DFT results

Formula & System & Method & Remark & Result \\
\hline
β-Si₃N₄(0001) with 6.0 NH₂/nm² and 6.0 NH/nm² & band of the symmetric Si-O stretch of O bonded to C and Si (mixed with the Si-C stretch of CH2 bonded to C and Si; skeletal bend at Si bonded to C, N and two O; the higher in wavenumber of 2 such; one mode per cell) at the reacting site after the step N-H* + Si(nPr)(OMe)3 → N-Si(nPr)(OMe)2* + MeOH, A_cell = 1.5 nm² & GGA-PBEsol & the product may have lower forms & mean length of the bonds involved in the stretch 1.668 Å \\
OCH₃-terminated α-cristobalite SiO₂(101) (4.9 OCH₃/nm²) & band of the O-C stretch of CH3 bonded to O (mixed with the Si-O stretch of O bonded to C and Si; 8 modes per cell), A_cell = 1.6 nm² & r2SCAN+rVV10 & - & mean length of the bonds involved in the stretch 1.427 Å; longitudinal interatomic force constant (Cartesian IFC) of the bond 20.9 eV/Å²; assigned motion's contribution to the vibrational band 67 % \\